Computed values

1. FIPb, 2D slab: HSE06 ionization potential 7.21 eV
2. In$_{2}$SeTe, 2D slab: PBEsol (remark: doubtful) ionization potential 5.61 eV